First-principles data

| formula | space group | case | functional | result |
|---|---|---|---|---|
| Na2K2H4SeS3 | Cm, #8 | shear strain of +4.5% between the [100] and [010] directions | r2SCAN | mean distance to the nearest neighbour 1.854 Å; shortest distance from H to its first shell of neighbours 1.344 Å; longest distance from H to its first shell of neighbours 1.468 Å |
| Al3Zr2C4 | P63/mmc, #194 | shear strain of +4.5% between the [0001] and [11-20] directions | r2SCAN | mean distance to the nearest neighbour 2.094 Å; shortest distance from Al to its first shell of neighbours 1.931 Å; longest distance from Al to its first shell of neighbours 2.069 Å |